Q: What does RPA@PBEsol give for BCo6GeSi in P-6, No. 174 (no spin) (remark: doubtful: it includes the strain energy of another functional's geometry)?
A: The E − E(FM start) is 68.82 meV per Co atom.